[r2SCAN] amorphous InGaZnO4, Ga atom (bonded to 4 O; 3.63 Å from the defect) at an O vacancy with one H 2.3 Å away (charge -1; as H on metal; the missing O was bonded to 1 In and 2 Ga; the metals nearest to the vacant site are Ga at 1.5 Å, Zn at 1.6 Å, Zn at 2.3 Å, Ga at 2.5 Å and Ga at 3.0 Å) (remark: not checked against measurements; a learned potential made the glass; metals trap two of the electrons, and in HSE06 such forms are almost never as stable as charge +1; without the cell's charged background, about 0.2 eV higher per unit of positive charge; with the core hole its sign may differ): Ga 1s binding energy shift without final-state effects, relative to the Ga average in the defect-free film = 0.42 eV, Ga 1s binding energy shift in the initial-state approximation, relative to the same atom without the defect = 0.27 eV
[RPBE+D4] H diffusion along the coincidence interface of Mo(110) with two sheets of graphene, matched at 16:22 surface cells, rotated by 6.2°, graphene strained by -0.1% and -2.6% (remark: the same calculation in r2SCAN missed its lab check; an idealized interface; its electronic state is unsure; its dispersion energy is unsure): E_m(H_i) along [-111] = 0.27 eV, E_m(H_i) along [1-12] = 0.27 eV
[harmonic transition-state theory on optB88-vdW//rev-vdW-DF2] reaction Ir(C2H4)2(Cp)* → Ir(cyclo[CCHCHCHCH])(C2H4)2* + H* on Ir(111) (remark: the same calculation in rev-vdW-DF2 missed its lab check on barriers; the barrier may be too low, as DFT didn't follow the whole path; no saddle, as the path falls straight to the products): log10 of the forward rate constant in s⁻¹ at 200 °C = 11.7, log10 of the forward rate constant in s⁻¹ at 300 °C = 12.0, log10 of the forward rate constant in s⁻¹ at 400 °C = 12.1
[r2SCAN+rVV10 with HSE06 band edges] Al4Sb3As (P-43m), Ir on Al's site, an ordered alloy (remark: a lower state may be missing): zero-phonon energy for electron capture at a centre of charge +1 = 0.90 eV, structural relaxation energy after a defect of charge +1 captures an electron = 0.13 eV, average phonon energy ⟨ħω⟩ for electron trapping at a defect of charge +1 = 26 meV, Huang–Rhys factor S (lower bound, electron capture, q = +1) = 4.9, classical barrier height E_b for radiationless electron capture at defect charge +1 = 1.19 eV, free-to-bound emission linewidth at 300 K (electron capture in charge state +1) = 0.20 eV
[rev-vdW-DF2//r2SCAN+rVV10] ZrCl4 adsorbed on AlN(0001) with 3/4 ML F (three F per four top Al atoms), coverage 1.00 per nm², intact (remark: not checked against measurements; the slab has an unscreened polarization field; a bond of the surface opens): adsorption energy E_ads (negative = exothermic) = -2.85 eV
[LAK on r2SCAN geometries] non-crystalline In-Ga oxide of metal composition In:Ga = 1:5, Ga atom (bonded to 4 O; 3.94 Å from the defect) at interstitial H (charge +1; as a hydroxyl; nearest metals Ga at 2.3 Å, In at 2.6 Å, Ga at 2.7 Å, In at 2.9 Å and In at 2.9 Å) (remark: such values missed their lab check; a learned potential made the glass; the sign means little, as η is near 1): ⁷¹Ga quadrupole coupling constant (C_Q) = -16.3 MHz
[rev-vdW-DF2] reaction Ru(acac)3* + O* → Ru(acac)2* + CH3C(O)2CHC(CH3)O* on Ru(10-15) precovered with 5.9 O per nm², 1.69 nm² cell, acac: acetylacetonate (remark: the layer rearranges into a higher form than its reference, and a lower one may exist; the search may have missed a lower arrangement of the layer; the barrier may be too low, as DFT didn't follow the whole path; DFT didn't follow the whole path): ruthenium-oxygen distance in the activated complex (bond being broken) = 2.67 Å, forming C-O bond distance at the TS = 1.47 Å, abs(ν_imag) at the TS, rigid slab = 116 cm-1, net adsorbate charge at the transition state from Bader analysis = -1.48 e, zero-point energy correction to the forward activation energy = -0.03 eV
[r2SCAN molecular dynamics] Cl-passivated 2×1 Si(100) surface with each dimer atom capped by a single Cl, one impact of a neutral 25 eV Cl atom, incident along the normal, on a line that passes 1.91 Å from Si 1.2 Å below the top and 0.14 Å from Si 2.5 Å below the top, slab at 0 K, depths below the host's highest atom, negative above it (remark: one trajectory, not a mean): kinetic energy of the substrate at t = 0.8 fs = 0.00 eV, kinetic energy of the substrate at t = 6.1 fs = 0.00 eV, kinetic energy of the substrate at t = 11.5 fs = 0.01 eV, kinetic energy of the substrate at t = 16.9 fs = 0.02 eV, kinetic energy of the substrate at t = 22.4 fs = 0.05 eV, kinetic energy of the substrate at t = 27.9 fs = 0.12 eV
[PBEsol] isolated Ta adatom at the A-type step (square microfacet) of Pd(111) (remark: the same calculation in r2SCAN+rVV10 missed its lab check on metal adatoms; one such structure, met by chance): adsorption energy from the free atom, once it has entered or rearranged the surface = -10.853 eV
[HSE06] baddeleyite (zirconium dioxide), O-site Se (Se_O), charge +1, spin 1/2, on the O site with 3 Zr at a mean 2.09 Å, about C1 symmetry, nucleus: Se with 2 O at 2.42 to 2.58 Å and 4 Zr at 2.52 to 2.95 Å, part of the defect and with the most spin (remark: this charge is never the stable one; the isotropic part lacks core polarization; in a test radical the isotropic part was over 25% off the all-electron value): ⁷⁷Se A-tensor principal component of least magnitude = -298 MHz, intermediate-magnitude principal value of the ⁷⁷Se hyperfine tensor = -303 MHz, largest-magnitude principal value of the ⁷⁷Se hyperfine tensor = 654 MHz
[LAK on r2SCAN geometries] heavily Zn-doped InAlP2 (P-4m2) with 6.25% substitution on the Al sublattice (6.8×10²⁰ cm⁻³), ordered alloy, periodic array of neutral dopants, at the undoped r2SCAN lattice, no spin-orbit coupling (remark: the same calculation in HSE06 missed its lab check): plasma effective mass of holes (undoped host, rigid bands, same carrier density) = 0.700 mₑ, unscreened plasma frequency ħω_p (rigid-band model of the undoped host, same hole density) = 1.16 eV
[r2SCAN+rVV10] clean Ge(111)-(2×2) with adatoms, reaction Si(SiH3)4(g) → Si(SiH3)3* + SiH3* (dissociative adsorption; Si(SiH3)3 goes to the Ge adatom and SiH3 to the Ge rest atom) at an adatom and the nearest rest atom (bare Ge and bare Ge), 1.66 nm² cell (remark: not checked against measurements): binding energy before reaction (negative if bound) = -0.57 eV, reaction energy from separated reactants to product = -1.60 eV
[binary-encounter-Bethe (BEB) theory on G0W0 levels//ωB97X-D3(BJ)] gaseous ReO2(NMe2), name: (dimethylamido)dioxorhenium (remark: not checked against measurements): Maxwellian electron-impact ionization rate coefficient at T_e = 2 eV = 4.9e-16 m³/s, Maxwellian electron-impact ionization rate coefficient at T_e = 3 eV = 3.5e-15 m³/s, Maxwellian electron-impact ionization rate coefficient at T_e = 5 eV = 2.1e-14 m³/s, Maxwellian electron-impact ionization rate coefficient at T_e = 10 eV = 1.1e-13 m³/s
[r2SCAN ΔSCF on r2SCAN+rVV10 geometries] bare monoclinic HfO2(-111), I atom (bonded to Hf, and to 2 Hf of the surface) of intact adsorbed HfI4, coverage 0.76 per nm² (remark: its lab check passed, but had no case like this): E_B(I 3d5/2) (adsorbate-free surface E_vac = 0, calibrated to one experimental line) = 624.66 eV
[r2SCAN] amorphous oxide with a metal composition of In:Ga:Zn = 10:1:1, In atom (neighbours O at 2.10, 2.15, 2.20, 2.25 and 2.63 Å; H at 1.98 Å; nearest metal Zn at 3.07 Å; 1.98 Å from the defect) at an O vacancy holding one H (charge 0; as H on metal; the missing O was bonded to 4 In; nearest metals In at 1.9 Å, In at 2.0 Å, In at 2.5 Å, In at 2.9 Å and In at 4.1 Å) (remark: a learned potential made the glass; it may ionize in a larger cell; this form is never the stable one in HSE06): local s spin magnetization inside the PAW sphere = 0.020 electrons, on-site p spin magnetisation within the PAW radius = 0.017 electrons, d contribution to the atomic spin moment inside the PAW sphere = 0.011 electrons
[r2SCAN] O in an interstitial site at the Σ5 (210)[001] symmetric tilt grain boundary of fcc Cu, one O atom per 0.14 nm² of boundary, pulled along its normal at 0 K with the lateral lattice held, 30-site bicrystal 3.6 Å across at its narrowest with boundaries 12 Å apart, strain counted from the clean bicrystal's length, tension positive (remark: a rearranged structure's, as it has already given way in part): normal stress σ at a strain of 18% = 10.0 GPa
[a mean-field microkinetic model on r2SCAN+rVV10//rev-vdW-DF2 (worse than guessing on published processes)] thermal ALD of CoSi on Co/Si-terminated CoSi(100) from Co(iPr-amd)2, then SiHCl3, then H2, doses: 10 Pa for 2 s then 100 Pa for 10 s then 100 Pa for 10 s, with 5 s purges, iPr-amd: N,N'-diisopropylacetamidinate (remark: this model missed its lab check; growth from the precursor alone may be false; the precursor already loosens a ligand as it lands; the model has no sink for the precursor's carbon, so any that stays limits growth; no sign that the precursor is stable; some by-products' volatility is assumed; the precursor may be bound too weakly, as this method favours another spin; the slab's lower magnetic state isn't used): upper bound of the ALD temperature window, 50–400 °C scan = 400 °C
[one-shot HSE06 on r2SCAN+rVV10 orbitals and geometries] unsupported (101) nanosheet comprising 8 cationic layers of orthorhombic Pca21-Hf0.5Zr0.5O2, polar axis c, Hf and Zr in alternate planes, with 3 H2O taken up on each face and 1 × (H⁺ taken off on the positive face and H⁺ added on the negative face) per 37 Å² cell (remark: not checked against measurements; the bare film is only metastable; sensitive to the arrangement of H): ionisation potential shift relative to the clean slab (measured from the bulk valence band maximum, averaged over the two faces) = -1.15 eV
[rev-vdW-DF2//r2SCAN+rVV10] hexagonal La2O3(0001) with no adsorbed species, reaction La* + Hacnac(g) → La(acnac)* + H* (on O) (acnac = 4-iminopent-2-en-2-olate) at a top La atom (originally bonded to 6 O), 1.20 nm² cell (remark: not checked against measurements): ΔE of ligand uptake = -1.19 eV
[optB88-vdW//rev-vdW-DF2] H2 on Al/Rh-terminated RhAl(110) with 15.8 preadsorbed Al atoms/nm², 1.01 nm² cell (remark: the same calculation in rev-vdW-DF2 missed its lab check on clean surfaces): E_ads (negative if bound) = -0.06 eV
[HSE06] beta-gallium(III) oxide, In–vacancy complex (In_Ga–V_O), charge +1, spin 1/2, on the Ga site with 4 O at a mean 1.84 Å and the O site with 3 Ga at a mean 1.91 Å, about Cs symmetry, nucleus: O with 3 Ga at 1.84 to 1.97 Å, 3.05 Å from the atom with the most spin, mean of 2 alike (remark: this charge is never the stable one): a_iso(¹⁷O) = -16.4 MHz, anisotropic ¹⁷O hyperfine coupling constant b (A∥ = a + 2b) = -3.46 MHz, C_Q(¹⁷O) = 4.23 MHz, η_Q = 0.55, spin-up minus spin-down electron count in the atom's Voronoi cell = 0.029 electrons, integrated s spin density inside the atomic PAW sphere = 0.002 electrons
[HISS] nitrogen vacancy near the Al2O3/GaN(0001) interface, 1.5 Å into the GaN from interface 1, the Ga face, (0001), of GaN against Al2O3 (remark: one site in one model; a metastable level in HSE06; the defect moves or rebonds away from this site; includes a wider rearrangement of the stack; the same calculation in HSE06 missed its lab check): Fermi level position above the GaN VBM where the stable charge state changes between +3 and +2 = 3.17 eV
[HSE06] N replacing O near the interface of an amorphous Al2O3 layer on amorphous InGaZnO4, 1.4 Å into the amorphous Al2O3 from interface 2, at a site bonded to 3 Al, Fermi level at the VBM of amorphous InGaZnO4, against N2 molecules and O2 molecules (remark: one site in one model; not checked against measurements): formation energy of the +1 charge state = 4.63 eV, formation energy of the 0 charge state = 5.45 eV, formation energy of the -1 charge state = 7.62 eV
[HISS] 4H-silicon carbide, Mg–Mg complex (Mg_Si–Mg_Si), on the hexagonal site of Si and the quasi-cubic site of Si, net spin 3 μB at charge -1 and 2 μB at charge -2, in a metastable form at charge -2 (remark: the spin is unsure; the pair isn't bound at some charges; such values missed their lab check): free-to-bound emission linewidth at 0 K (electron capture in charge state -1) = 0.48 eV, emission FWHM at 0 K for hole capture in charge state -2 = 0.42 eV
[r2SCAN+rVV10] wurtzite GaN with Zn on 16.7% of the cation sites and Sn on 16.7% of the cation sites, stress-free, one quasi-random Ga32Zn8Sn8N48 cell, uniform polarization reversal through the layered hexagonal structure (remark: not checked against measurements): activation barrier for ferroelectric switching = 388.4 meV per formula unit, energy offset of the reversed-polarization state from the starting state, without dopant migration = -2.9 meV per formula unit, ferroelectric polarization P_s along c, half of the total reversal 2P_s = 128.5 μC/cm2
[HSE06] O vacancy next to 2 substitutional N on 2 neighboring O sites, near the interface of amorphous HfO2 on amorphous SiO2, 1.2 Å into the amorphous HfO2 from interface 1 (remark: one site in one model; a metastable level; involves a charge at which two N have bonded as N2 or its anion; the defect moves or rebonds away from this site; a nearby site is lower; a lower state of another sort isn't counted; includes a wider rearrangement of the stack; an unsure charge correction; this method missed its lab check): thermodynamic charge-state transition energy (+5/+4) measured from the valence band top of amorphous HfO2 = 2.55 eV
[r2SCAN] amorphous oxide with a metal composition of In:Ga:Zn = 4:1:1, O atom (bonded to 1 In and 2 Ga; to 2 In and 2 Ga without the defect; 3.87 Å from the defect) at an O vacancy (charge +2; the missing O was bonded to 2 In and 1 Ga; nearest metals Ga at 2.2 Å, In at 2.3 Å, In at 2.4 Å, Zn at 3.0 Å and In at 3.0 Å) (remark: such values missed their lab check; a learned potential made the glass; includes a lasting rearrangement of the glass): C_Q (e²qQ/h) of ¹⁷O = 6.02 MHz, asymmetry parameter η of the electric field gradient tensor = 0.49
[rev-vdW-DF2] elementary step SiI2* → SiI* + I* at the Si/Ti-terminated (0001) surface of Ti5Si3 (remark: this method missed its lab check; the program warned about an electronic state; further bonds break past the saddle): forward activation barrier from the adsorbed reactant = 0.98 eV, transition-state energy relative to the gas-phase reactant = -2.97 eV
[r2SCAN + harmonic transition-state theory] one sulfur atom introduced into the amorphous WN structure, mean over cells, no tunneling (remark: not checked against measurements; an unconverged hop may be higher; the glass itself settled at a site, which makes this unsure; a most stable site has a host atom moved to another place, and a lower one may have been missed; for H in metallic glasses such barriers are mostly above the measured ones; a learned potential made the glass; may be off by several orders of magnitude): log₁₀ D (D in m²/s) at 25 °C = -90.1, log₁₀ D (D in m²/s) at 100 °C = -73.4, log₁₀ D (D in m²/s) at 400 °C = -43.8
[harmonic transition-state theory on rev-vdW-DF2] SiHI2* → SiI2* + H* on F-precovered, Si-terminated Mo3Si(110) (14.8 F/nm²), 1.35 nm² cell (remark: this method missed its lab check on clean surfaces' barriers; the surface itself rearranges; the layer rearranges into a higher form than its reference, and a lower one may exist; the layer has a lower arrangement that the search missed; may include a further rebuilding of the surface): log10 of the forward rate constant in s⁻¹ at 200 °C = 8.8, log10 of the forward rate constant in s⁻¹ at 300 °C = 9.5, log10 of the forward rate constant in s⁻¹ at 400 °C = 10.0
[r2SCAN-D4/SMD//B3LYP-D4] oxidation of the In–As bond in In(OH)2(H2O)-AsH2 (a cluster model of InAs) by aqueous H2O2 in the presence of H3O⁺, 3 further explicit waters, etchant at 1 mol/L, its parts already together, multistep oxidation (remark: this method missed its lab check; B3LYP-D4 and ωB97M-V disagree, so the saddle may be misplaced; the metal has fewer neighbors than in many solids, so may react far more easily than its film; the metal may hold too few waters; ωB97M-V's barriers on metals are below measured ones): ΔG‡(25 °C, largest rise from reactants or any earlier minimum) = 57.5 kJ mol⁻¹, log10 of the Eyring rate constant per bond (s⁻¹) at 25 °C and 1 M preassociated etchant = 2.7
[r2SCAN] non-crystalline In-Ga oxide of metal composition In:Ga = 1:2, O atom (bonded to 3 In and 1 Ga; 2.67 Å from the defect) at an O vacancy (charge 0; the missing O was bonded to 1 In and 2 Ga; nearest metals Ga at 1.5 Å, In at 1.5 Å, Ga at 2.5 Å, Ga at 3.3 Å and In at 3.4 Å) (remark: such values missed their lab check; a learned potential made the glass): C_Q (e²qQ/h) of ¹⁷O = -3.12 MHz, asymmetry parameter η of the electric field gradient tensor = 0.84